{"formula": "TiSi17N24", "sg": "Pm", "xc": "DFT-r2SCAN", "crystal density [g/cm³]": 3.22, "formation energy with respect to competing phases [meV/atom]": 27, "cohesion energy [eV atom⁻¹]": 6.02}
{"formula": "CsMoTcO7", "sg": "Pma2", "xc": "r2SCAN+U+rVV10", "crystal density [g/cm³]": 3.81, "formation energy with respect to competing phases [meV/atom]": 91}
{"formula": "ordered CdIn0.5Ga0.5GeN3", "sg": "P1", "xc": "DFT-r2SCAN", "crystal density [g/cm³]": 6.71, "cohesion energy [eV atom⁻¹]": 3.84}
{"formula": "KLiSiAs2", "sg": "Fddd", "xc": "DFT-r2SCAN", "crystal density [g/cm³]": 3.07, "formation energy with respect to competing phases [meV/atom]": -30, "cohesion energy [eV atom⁻¹]": 3.16}
{"formula": "BaPdPt2", "sg": "R-3m", "xc": "DFT-PBEsol", "crystal density [g/cm³]": 13.42, "formation energy with respect to competing phases [meV/atom]": -1, "density of states at the Fermi energy [per eV per atom]": 0.64}
{"formula": "Nb3Mo18Tc4S47", "sg": "P3", "xc": "r2SCAN+rVV10", "crystal density [g/cm³]": 5.01, "formation energy with respect to competing phases [meV/atom]": 50, "cohesion energy [eV atom⁻¹]": 5.11}
{"formula": "CaHf2N3", "sg": "P-3m1", "xc": "DFT-r2SCAN", "crystal density [g/cm³]": 9.75, "cohesion energy [eV atom⁻¹]": 6.72, "density of states at the Fermi energy [per eV per atom]": 0.169}
{"formula": "Ca2MgZnAs2Se", "sg": "R3m", "xc": "DFT-r2SCAN", "crystal density [g/cm³]": 4.08, "formation energy with respect to competing phases [meV/atom]": 0, "cohesion energy [eV atom⁻¹]": 3.59}
{"formula": "Ruddlesden–Popper K2La2Ti3O10", "xc": "r2SCAN+U+rVV10", "crystal density [g/cm³]": 4.94}
{"formula": "Ca3Pr4C2Br10", "sg": "P-1", "xc": "r2SCAN+rVV10", "crystal density [g/cm³]": 4.51, "formation energy with respect to competing phases [meV/atom]": 83}
{"formula": "Sr2YSc2O6", "sg": "I4/mmm", "xc": "DFT-r2SCAN", "crystal density [g/cm³]": 4.72, "formation energy with respect to competing phases [meV/atom]": 107, "cohesion energy [eV atom⁻¹]": 6.35, "density of states at the Fermi energy [per eV per atom]": 0.13}
{"formula": "Be2Sn3Se3S3Cl4", "sg": "P-1", "xc": "DFT-r2SCAN", "crystal density [g/cm³]": 3.35, "formation energy with respect to competing phases [meV/atom]": 20, "cohesion energy [eV atom⁻¹]": 3.50}
{"formula": "Pd4InBi7", "sg": "P-43m", "xc": "DFT-r2SCAN", "crystal density [g/cm³]": 10.74, "cohesion energy [eV atom⁻¹]": 3.12, "density of states at the Fermi energy [per eV per atom]": 0.40}
{"formula": "Zr6Ni7Ga16", "sg": "Fm-3m", "xc": "DFT-r2SCAN", "crystal density [g/cm³]": 7.76, "formation energy with respect to competing phases [meV/atom]": 80, "cohesion energy [eV atom⁻¹]": 4.37, "density of states at the Fermi energy [per eV per atom]": 0.36}
{"formula": "MgTe", "sg": "P42/mnm", "xc": "DFT-r2SCAN", "crystal density [g/cm³]": 3.59, "formation energy with respect to competing phases [meV/atom]": 33, "cohesion energy [eV atom⁻¹]": 3.02, "observed": "MgTe (phase not stated): cohesive energy 132 kcal/mol (four-coordinate structure); MgTe (wurtzite, P63mc): density 3.85 g/cm³"}
{"formula": "Ba2Sr4La3W6N18", "sg": "Immm", "xc": "DFT-r2SCAN", "crystal density [g/cm³]": 7.98, "formation energy with respect to competing phases [meV/atom]": 5, "cohesion energy [eV atom⁻¹]": 5.94, "density of states at the Fermi energy [per eV per atom]": 0.10}
{"formula": "Ag2Ga2AlO5(OH)", "sg": "P21/m", "xc": "DFT-r2SCAN", "crystal density [g/cm³]": 6.27, "formation energy with respect to competing phases [meV/atom]": 22, "cohesion energy [eV atom⁻¹]": 4.62}
{"formula": "HgMo7Si14N28", "sg": "P-6", "xc": "DFT-r2SCAN", "crystal density [g/cm³]": 3.96, "formation energy with respect to competing phases [meV/atom]": 13, "cohesion energy [eV atom⁻¹]": 5.84}
{"formula": "RbOsO4", "sg": "Pbcn", "xc": "r2SCAN+rVV10", "crystal density [g/cm³]": 4.91, "cohesion energy [eV atom⁻¹]": 4.85}
{"formula": "RePt", "sg": "P-3m1", "xc": "DFT-r2SCAN", "crystal density [g/cm³]": 21.16, "cohesion energy [eV atom⁻¹]": 6.74, "density of states at the Fermi energy [per eV per atom]": 0.75}
{"formula": "Zn2SI2", "sg": "P3m1", "xc": "r2SCAN+rVV10", "crystal density [g/cm³]": 4.98, "formation energy with respect to competing phases [meV/atom]": 184, "cohesion energy [eV atom⁻¹]": 2.48}
{"formula": "Y5AlTe4", "sg": "C2/m", "xc": "DFT-r2SCAN", "crystal density [g/cm³]": 5.57, "formation energy with respect to competing phases [meV/atom]": 23, "cohesion energy [eV atom⁻¹]": 4.67, "density of states at the Fermi energy [per eV per atom]": 0.38}
{"formula": "LiZr2N3", "sg": "C2/m", "xc": "DFT-r2SCAN", "crystal density [g/cm³]": 5.45, "formation energy with respect to competing phases [meV/atom]": 44, "cohesion energy [eV atom⁻¹]": 6.20}
{"formula": "Ba2Nb4O6N", "sg": "I4/mmm", "xc": "DFT-r2SCAN", "crystal density [g/cm³]": 6.65, "formation energy with respect to competing phases [meV/atom]": 143, "cohesion energy [eV atom⁻¹]": 6.47, "density of states at the Fermi energy [per eV per atom]": 0.35}